Ce-substituted Pbca Hf0.5Zr0.5O2 (antipolar orthorhombic), Ce/(all cations) = 6.25%, clamped to the polar phase's (001) plane at +1% biaxial strain, in its own lowest orientation, one quasi-random Hf15Zr15Ce2O64 cell
functional: r2SCAN+rVV10
remark: not checked against measurements
shortest pseudocubic lattice parameter: 5.004 Å
intermediate pseudo-cubic cell parameter: 5.117 Å
longest pseudocubic lattice constant: 5.323 Å

HfO2 in the polar orthorhombic Pca2_1 phase, clamped to the polar phase's (001) plane at 0% biaxial strain, in its own lowest orientation
functional: r2SCAN+rVV10
remark: not checked against measurements
shortest pseudocubic lattice parameter: 5.019 Å
intermediate pseudo-cubic cell parameter: 5.043 Å
longest pseudocubic lattice constant: 5.231 Å

germanium and titanium co-doped tetragonal-phase Hf0.5Zr0.5O2 (P42/nmc), at 6.25% and 6.25% of cation sites, respectively, stress-free, one quasi-random Hf14Zr14Ge2Ti2O64 cell
functional: DFT-LDA
remark: not checked against measurements; the tetragonal cell is distorted, and is tetragonal only on average; the atoms moved further after the cell was relaxed, which leaves some stress
shortest pseudocubic lattice parameter: 4.989 Å
intermediate pseudo-cubic cell parameter: 4.999 Å
longest pseudocubic lattice constant: 5.130 Å

monoclinic (P21/c) ZrO2 with Ce on 6.25% of cation sites, the dopants filling adjacent cation planes in turn, normal to the polar phase's b axis, stress-free, Zr30Ce2O64 cell
functional: r2SCAN meta-GGA
shortest pseudocubic lattice parameter: 5.182 Å
intermediate pseudo-cubic cell parameter: 5.245 Å
longest pseudocubic lattice constant: 5.352 Å